Task: estimate the r2SCAN result for PdTe4 in Pmna.
Answer: net magnetization 0.00 μB/atom